First-principles data

* Co_Ti at the coincidence-site interface between C54 TiSi2(001) and 3C-SiC(111) terminated by Si, interfacial area of 0.59 nm² per solute, 3:7 surface-cell matching, rotated 10.7°, strains of 1.6% and 1% applied to SiC, a the shortest and c the longest lattice axis: RPBE (remark: the same calculation in r2SCAN missed its lab check; an idealized interface, with no sites tried inside the SiC) free-surface minus interface segregation energy per solute atom (Rice-Wang, negative = embrittling), with the solute on the TiSi2 fracture surface -0.15 eV
* Bi at the Σ5 symmetric tilt grain boundary with [001] tilt axis and (210) GB plane in bcc Mo, solute concentration at the boundary of 1 atom/0.89 nm²: PBEsol (remark: only its sign in r2SCAN was checked against measurements) ΔW_sep per solute atom (Rice-Wang), as-cleaved solute site, negative for embrittlement -2.27 eV